Calculations on an isolated O⁰–V⁰ atom pair (b = 0 trajectory on the lowest electronic state found, as a function of relative translational energy) with scalar-relativistic MP2 (remark: not checked against measurements) yield an internuclear separation at closest approach for E = 1000 eV of 0.3651 angstrom and an internuclear separation at closest approach for E = 3000 eV of 0.2258 angstrom.